DFT results

r2SCAN + spin-orbit coupling gives monoclinic Gd1 Lu3 S6 (P2₁/m) a spin magnetisation of 0.37 T. r2SCAN+rVV10 predicts that tetragonal Ag1 Cu1 Ga1 In1 Te4 (I4̄) has an electron density of states mass of 0.070 m_e, an effective density of conduction states at 300 K of 4.6e+17 per cm³, a distance to the next conduction band of 1.10 eV, a hole mass of 0.47 m_e, a hole density of states mass of 0.63 m_e and an effective density of valence states at 300 K of 1.2e+19 per cm³. DFT (r2SCAN) gives monoclinic Ba2 Hf1 Np1 O6 (C2/m) an electron density of states mass of 31 m_e, an effective density of conduction states at 300 K of 4.4e+21 per cm³, a distance to the next conduction band of its spin of 0.21 eV, a hole mass of 13 m_e, a hole density of states mass of 16 m_e and an effective density of valence states at 300 K of 1.6e+21 per cm³. DFT (r2SCAN) gives orthorhombic C1 Hf3 Ni1 (Cmcm) an interband ε2 (0.5 eV) of 55, an interband ε2 (0.75 eV) of 41, an interband ε2 (1 eV) of 32, an interband ε2 (1.25 eV) of 30, an interband ε2 (1.5 eV) of 29 and an interband ε2 (2 eV) of 18. DFT (r2SCAN) gives orthorhombic Ga1 V2 Zn2 (Cmcm) a plasma frequency of 3.38 eV, a rms Fermi velocity of 3.98 ×10⁵ m/s, a resistivity times mean free path of 20.0 ×10⁻¹⁶ Ω m², a lowest plasma frequency of 1.79 eV, a highest plasma frequency of 4.10 eV and a resistivity times mean free path along best axis of 14.0 ×10⁻¹⁶ Ω m². DFT (r2SCAN) gives SnVS2 (R-3m) a field gradient Vzz (Sn) of 9.30 ×10²¹ V/m², a field gradient's asymmetry (Sn) of 0.10, a field gradient Vzz (V) of -4.64 ×10²¹ V/m², a field gradient's asymmetry (V) of 0.60, a quadrupole coupling size (V) of 5.84 MHz and a highest NQR line (V) of 1.20 MHz. DFT (r2SCAN) predicts that orthorhombic Al2 Ir1 Sr1 (Cmcm) has a formation energy of -0.72 eV per atom. r2SCAN+rVV10 gives In4GaBi2 (Cmmm) a wavelength (dip in reflectance) of 460 nm and a reflectance (dip in reflectance) of 73 %. hybrid DFT (HSE06) predicts that triclinic C₁₆H₁₃F₆N₅O (P1) has a calculated band gap of 4.88 eV. DFT (r2SCAN) predicts that rhombohedral Pd4 Sc3 Zr1 (R3̄m) has a reflectance (450 nm) of 23 %, a reflectance (550 nm) of 45 %, a reflectance (633 nm) of 59 % and a reflectance (650 nm) of 61 %. hybrid DFT (HSE06) predicts that monoclinic Br1 F2 Ge1 K1 (P2₁/m) has a calculated least direct gap of 4.62 eV and a calculated band gap with spin-orbit coupling of 4.53 eV. r2SCAN+rVV10 gives tetragonal Cu2 Se4 V1 (P4̄2m) a net magnetic moment of 0.00 μB per atom. r2SCAN+U+rVV10 gives rhombohedral Cl6 Cr1 In1 Tl2 (R3̄) an energy above hull of 49 meV/atom, a density of 4.80 g/cm³ and a formation energy with spin-orbit coupling of -1.183 eV/atom. r2SCAN + spin-orbit coupling predicts that TlCa2BiCl8 (P2/m) has a valence spin splitting of 0.00 meV, a valence spin splitting coefficient α of 0.00 eV Å, a conduction spin splitting of 0.00 meV and a conduction spin splitting coefficient α of 0.00 eV Å. r2SCAN+rVV10 gives triclinic Au1 Bi1 S2 (P1) a formation energy of -0.19 eV per atom. DFT (r2SCAN) gives tetragonal In1 Mg2 Rh5 Si2 (P4/mbm) a plasma frequency of 3.92 eV, a rms Fermi velocity of 5.79 ×10⁵ m/s, a resistivity times mean free path of 19.2 ×10⁻¹⁶ Ω m², a lowest plasma frequency of 2.23 eV, a highest plasma frequency of 6.01 eV and a resistivity times mean free path along best axis of 8.39 ×10⁻¹⁶ Ω m². DFT (r2SCAN) gives triclinic B2 Ba1 Ge1 S6 (P1) an electrons per atom (filled shells, Ba 5p) of 6.0, a band centre from the valence band top (filled shells, Ba 5p) of -12.08 eV, an electrons per atom (filled shells, Ge 4s) of 1.2, a band centre from the valence band top (filled shells, Ge 4s) of -9.96 eV, an electrons per atom (filled shells, Ge 4p) of 2.2 and an electrons per atom (filled shells, B 2p) of 2.3. hybrid DFT (HSE06) predicts that orthorhombic CsAlBr₄ (cesium tetrabromoaluminate) (Pnma) has a calculated least direct gap of 5.63 eV and a calculated band gap with spin-orbit coupling of 5.56 eV. DFT (r2SCAN) predicts that orthorhombic Al4 Pt1 Rh1 Y2 (Amm2) has an elastic constant (C11) of 152 GPa, an elastic constant (C12) of 95.3 GPa, an elastic constant (C13) of 54.4 GPa, an elastic constant (C22) of 189 GPa, an elastic constant (C23) of 74.2 GPa and an elastic constant (C33) of 130 GPa. r2SCAN+rVV10 gives trigonal Sc₂S₃ (scandium(III) sulfide) (P3̄m1) a volume of 21.5 Å³ per atom. r2SCAN+U+rVV10 predicts that monoclinic Br4 Cl2 Tl2 W1 (C2/m) has a distance to the next valence band of its spin of 0.00 eV. r2SCAN+rVV10 gives Ba2RhN (P4/mmm) a unscreened plasma energy of free electrons of 3.47 eV, a least unscreened plasma energy over polarisations of 1.98 eV, a lowest plasmon of 7.43 eV, a plasmonic quality −ε1/ε2 at 633 nm of 0.05, a sunlight absorbed by an opaque piece of 54 % and a daylight through a 10 nm film of 44 %. DFT (r2SCAN) gives triclinic Au4 Hf1 Pd7 (P1̄) a states at the Fermi level per eV per atom of its element (Hf 5d) of 0.40, a states at the Fermi level per eV per atom of its element (Pd 4d) of 0.27 and a states at the Fermi level per eV per atom of its element (Au 5d) of 0.11. DFT (r2SCAN) gives orthorhombic Nb2 Pt3 (Immm) (remark: metallic, and in good metals electrons carry most of the heat) a bulk over shear modulus of 2.31, a longitudinal sound speed of 4.99 km/s, a transverse sound speed of 2.61 km/s, a mean sound speed of 2.92 km/s, a Debye temperature of 345 K and a minimum lattice thermal conductivity of 0.89 W/(m K).